First-principles data

When Au₂Mg₈Pt [C2/m] is calculated with r2SCAN, the Bader partial charge averaged over Mg sites is 1.48 e, the Bader partial charge averaged over Pt sites is -4.46 e and the Bader partial charge averaged over Au sites is -3.68 e.

We ran r2SCAN on Au₂Cu₂Pd [Cmc2₁] and found that its Bader partial charge averaged over Pd sites is -0.09 e, its Bader partial charge averaged over Cu sites is 0.34 e and its Bader partial charge averaged over Au sites is -0.29 e.

We ran r2SCAN on Ag₅Au₅Mg₂ [C2/m] and found that its Bader partial charge averaged over Mg sites is 1.61 e, its Bader partial charge averaged over Ag sites is -0.09 e and its Bader partial charge averaged over Au sites is -0.56 e.

We ran r2SCAN on In₂Ni₃PtY₂ [P3m1] and found that its Bader partial charge averaged over Y sites is 1.69 e, its Bader partial charge averaged over Ni sites is -0.71 e, its Bader partial charge averaged over Pt sites is -1.52 e and its Bader partial charge averaged over In sites is 0.13 e.

We ran r2SCAN+U on Fe2P2O7·2H2O [P21/c] and found that its Bader partial charge averaged over Fe sites is 1.56 e, its Bader partial charge averaged over H sites is 0.63 e, its Bader partial charge averaged over P sites is 3.87 e and its Bader partial charge averaged over O sites is -1.49 e.

We ran r2SCAN+U on HgI₆In₂U [P1] and found that its Bader partial charge averaged over Hg sites is -0.04 e, its Bader partial charge averaged over In sites is 0.67 e, its Bader partial charge averaged over U sites is 2.02 e and its Bader partial charge averaged over I sites is -0.55 e.

We ran r2SCAN on Au₆GaZn₂ [C2/m] and found that its Bader partial charge averaged over Au sites is -0.35 e, its Bader partial charge averaged over Zn sites is 0.68 e and its Bader partial charge averaged over Ga sites is 0.74 e.

We ran r2SCAN on O₄SrYb₂ [Pnma] and found that its Bader partial charge averaged over Sr sites is 1.57 e, its Bader partial charge averaged over Yb sites is 2.10 e and its Bader partial charge averaged over O sites is -1.44 e.

When HfTiSe4 [C2/m] is calculated with r2SCAN+rVV10, the Bader partial charge averaged over Hf sites is 2.05 e, the Bader partial charge averaged over Ti sites is 1.74 e and the Bader partial charge averaged over Se sites is -0.95 e.

When C₄TaZr₃ [Pm3̄m] is calculated with r2SCAN, the Bader partial charge averaged over Zr sites is 2.01 e, the Bader partial charge averaged over Ta sites is 1.98 e and the Bader partial charge averaged over C sites is -2.00 e.

We ran r2SCAN on Co₅GaLa₅ [Cmcm] and found that its Bader partial charge averaged over La sites is 1.02 e, its Bader partial charge averaged over Co sites is -0.92 e and its Bader partial charge averaged over Ga sites is -0.52 e.

We ran r2SCAN on ordered LaPt₃Sn₀.₅Si₀.₅ [Pmmn] and found that its Bader partial charge averaged over La sites is 1.76 e, its Bader partial charge averaged over Pt sites is -0.90 e, its Bader partial charge averaged over Sn sites is 0.56 e and its Bader partial charge averaged over Si sites is 1.34 e.

When Fe2Pd6Au [C2/m] is calculated with r2SCAN, the Bader partial charge averaged over Fe sites is 0.85 e, the Bader partial charge averaged over Pd sites is -0.22 e and the Bader partial charge averaged over Au sites is -0.40 e.

We ran r2SCAN+U on NpO₄Rb₃ [P2/c] and found that its Bader partial charge averaged over Rb sites is 0.83 e, its Bader partial charge averaged over Np sites is 2.60 e and its Bader partial charge averaged over O sites is -1.27 e.

When CInY₂ [R3̄m] is calculated with r2SCAN, the Bader partial charge averaged over Y sites is 1.70 e, the Bader partial charge averaged over In sites is -1.10 e and the Bader partial charge averaged over C sites is -2.30 e.

We ran r2SCAN+rVV10 on AgCl₆NaZn₂ [C2/c] and found that its Bader partial charge averaged over Na sites is 0.89 e, its Bader partial charge averaged over Ag sites is 0.64 e, its Bader partial charge averaged over Zn sites is 1.19 e and its Bader partial charge averaged over Cl sites is -0.65 e.

When Sr2Zn15Al2 [R-3m] is calculated with r2SCAN, the Bader partial charge averaged over Sr sites is 1.29 e, the Bader partial charge averaged over Zn sites is -0.22 e and the Bader partial charge averaged over Al sites is 0.35 e.

When FH₃KO₄P [P2₁/c] is calculated with r2SCAN, the Bader partial charge averaged over K sites is 0.91 e, the Bader partial charge averaged over H sites is 0.68 e, the Bader partial charge averaged over P sites is 3.87 e, the Bader partial charge averaged over O sites is -1.51 e and the Bader partial charge averaged over F sites is -0.80 e.

When Y2V4Ga3C3 [C2/c] is calculated with r2SCAN, the Bader partial charge averaged over Y sites is 1.65 e, the Bader partial charge averaged over V sites is 1.21 e, the Bader partial charge averaged over Ga sites is -0.86 e and the Bader partial charge averaged over C sites is -1.84 e.

We ran r2SCAN on P₄TiW₃ [Pm] and found that its Bader partial charge averaged over Ti sites is 1.45 e, its Bader partial charge averaged over W sites is 0.89 e and its Bader partial charge averaged over P sites is -1.03 e.

We ran r2SCAN on BaCa2IrO5 [Immm] and found that its Bader partial charge averaged over Ba sites is 1.55 e, its Bader partial charge averaged over Ca sites is 1.56 e, its Bader partial charge averaged over Ir sites is 1.71 e and its Bader partial charge averaged over O sites is -1.28 e.

When CuNi [P6̄m2] is calculated with r2SCAN, the Bader partial charge averaged over Ni sites is -0.05 e and the Bader partial charge averaged over Cu sites is 0.05 e.

When Ag₃Zn₇ [C2/m] is calculated with r2SCAN, the Bader partial charge averaged over Ag sites is -0.34 e and the Bader partial charge averaged over Zn sites is 0.14 e.

When copper zinc tin sulphide (Cu₂ZnSnS₄) [I4̄] is calculated with r2SCAN, the Bader partial charge averaged over Cu sites is 0.54 e, the Bader partial charge averaged over Zn sites is 0.94 e, the Bader partial charge averaged over Sn sites is 1.53 e and the Bader partial charge averaged over S sites is -0.89 e.